formula; space group; theory; atomic volume [Å³ per atom]
CaLaO4N; Cm; HSE; 15.3